- cubic NpNi2 (Fd-3m, no. 227): rVV10 D(E) averaged from about 0.2 eV below to about 0.2 eV above EF 2.112 states/eV per atom, spin polarization ratio near the Fermi energy 78.01 %, largest single-site spin moment (m_max) 3.358 μB